Simulation summary

otherwise clean pseudomorphic Si0.5Ge0.5(001)-2×1 on Si (−2.0% in-plane strain), reaction CH2* → CH* + H* (decomposition of an adsorbed fragment; the group's H moves to a surface Si atom that is two bonds from its site) bridging the two atoms of one dimer (Si and Si), 2.36 nm² supercell | r2SCAN+rVV10 (remark: this method missed its lab check on barriers; one random arrangement of the alloy) | activation energy 2.31 eV | reverse reaction barrier 1.91 eV
amorphous SiO2 with 4.1 OH per nm², carrying the product of O-H* + MoCp2H2 → O-MoH(C5H5)2* + H2, reaction MoH(C5H5)2* + H2 → MoH2(C5H5)2* + H* (with that H on an atom that held the fragment), surface cell area 1.45 nm² | ωB97M-V//r2SCAN+rVV10 (remark: not checked against measurements; an approximate top, which may be no true saddle; one patch of a glass that a learned potential made; the precursor's own reaction is doubtful; the slab has a lower form) | activation energy Ea referenced to the adsorbed state 1.26 eV | transition-state energy relative to the separated reactants 1.12 eV
amorphous WO3 with 4.1 OH per nm² (a model of tungsten's native oxide), reaction OH* + aniline → NHPh* + H2O, 1.46 nm² cell | optB88-vdW//r2SCAN+rVV10 (remark: r2SCAN+rVV10 missed its lab check on barriers; from a constrained structure, not a true saddle; one patch of a glass that a learned potential made) | activation energy Ea referenced to the adsorbed state 1.77 eV | transition-state energy relative to the separated reactants 0.58 eV
(2×1) Si(100) with H on every dimer atom, one each, etch step (*Ge)2(*SiH)SiH + H2O2(g) → (*Ge)(*SiH)SiH(OH) + *Ge(OH) (H2O2 breaking the Si-Ge back bond; Ge in place of two of the site's Si neighbours), 1.18 nm² supercell | HSE06-D3(BJ)//r2SCAN+rVV10 (remark: r2SCAN+rVV10 missed its lab check on barriers; a lower path may exist; a structure isn't fully relaxed) | activation energy Ea, referenced to the adsorbed state 1.38 eV | transition-state energy relative to the separated reactants 1.12 eV | Ea,rev 4.41 eV | Ea,overall (largest rise from any state to a later one) 1.38 eV
hydroxylated monoclinic ZrO2(-111), with 4.5 bridging OH per nm², reaction O-H* + SiCl4 → O-SiCl3* + HCl (first ligand exchange), 1.33 nm² cell | ωB97M-V//r2SCAN+rVV10 (remark: r2SCAN+rVV10 missed its lab check on barriers; the products lie above the transition state; the saddle covers only part of the step) | Ea (relative to the adsorbed state) 0.70 eV | transition-state energy relative to the separated reactants -1.33 eV | maximum uphill energy along the full pathway through desorption, from any state to any later one 0.78 eV
amorphous phase of TiSi2O6, reaction Ti-O + H2O → Ti-OH + H-O of one molecule with one Ti-O bond, at the bond with the lowest TS energy found | rev-vdW-DF2 on r2SCAN+rVV10 geometries (remark: barely checked against measurements; a learned potential made the glass; probably about 0.2 eV too low, to judge by coupled cluster on molecules; the search is unsure in glasses with a metal) | activation energy Ea from the lowest-energy pre-reaction state at the bond 0.52 eV
TiN(111), with a full layer of NH in the places of the next N, reaction N-H* + SiMe3(NMe2) → N-SiMe3* + HNMe2 (first ligand exchange), 0.93 nm² cell | rev-vdW-DF2//r2SCAN+rVV10 (remark: r2SCAN+rVV10 missed its lab check on barriers) | Ea (relative to the adsorbed state) 2.51 eV | transition-state energy relative to the separated reactants 1.93 eV | reverse barrier from the adsorbed products 1.62 eV | maximum uphill energy along the full pathway through desorption, from any state to any later one 2.51 eV
H-terminated Ge(110) (one H per surface Ge atom), etch step (*Ge)(*GeH)2GeF + H2O(g) → (*Ge)(*GeH)GeF(OH) + *GeH2 (H2O breaking the Ge-Ge chain bond), cell area 1.36 nm² | r2SCAN+rVV10 (remark: this method missed its lab check on barriers) | forward barrier from the adsorbed state 1.90 eV | transition-state energy relative to the separated reactants 1.58 eV | activation energy of the reverse reaction 0.90 eV
GaN(10-10), with one NH2 on each top Ga and one H on each top N, reaction N-GaMe2* + H → N-GaMe* + CH4 (ligand's removal by a hydrogen atom; following N-H* + GaMe3 → N-GaMe2* + CH4; the grafted Ga is bonded to one N and one NH2 of the surface), 0.99 nm² cell | HSE06-D3(BJ)//r2SCAN+rVV10 (remark: not checked against measurements; a higher saddle may lie on the way; a lower path may exist; the saddle covers only part of the step; the saddle may be that of another motion) | Ea (relative to the adsorbed state) 0.85 eV | transition-state energy relative to the separated reactants 1.17 eV | maximum uphill energy along the full pathway through desorption, from any state to any later one 1.17 eV
amorphous phase of Si2N2O, reaction Si-N + H2O → Si-OH + H-N of one molecule with one Si-N bond, for one representative 1.75 Å Si–N bond, attacked Si coordinated by 4 N, leaving N by 3 Si, at 90° and 151° to the breaking bond | r2SCAN+rVV10 (remark: barely checked against measurements; a learned potential made the glass; other bonds change too; probably about 0.2 eV too low, to judge by coupled cluster on molecules; includes the molecule's move from another atom, where it may react more easily) | activation energy Ea from the lowest-energy pre-reaction state at the bond 2.34 eV
amorphous Al2O3 with 7.2 OH per nm², reaction PH2(tBu) → C4H10P* + H* (by P-H scission, with the H going to the surface's O; PH2(tBu) = (tert-butyl)phosphine), 1.11 nm² cell | ωB97M-V//r2SCAN+rVV10 (remark: r2SCAN+rVV10 missed its lab check on barriers; a lower path may exist; one patch of a glass that a learned potential made; the slab has a lower form) | activation energy Ea referenced to the adsorbed state 1.92 eV | transition-state energy relative to the separated reactants 0.97 eV
hydroxylated (-111) surface of monoclinic HfO2, bearing 2.3 terminal and 2.3 bridging OH groups per square nanometre, reaction O-H* + Ru(EtCp)2 → O-Ru(EtCp)* + EtCpH (first ligand exchange), 1.31 nm² supercell | ωB97M-V//r2SCAN+rVV10 (remark: r2SCAN+rVV10 missed its lab check on barriers; the reference surface relaxed to a lower form) | Ea (relative to the adsorbed state) 2.25 eV | transition-state energy relative to the separated reactants 1.12 eV | reverse barrier from the adsorbed products 0.38 eV | maximum uphill energy along the full pathway through desorption, from any state to any later one 3.21 eV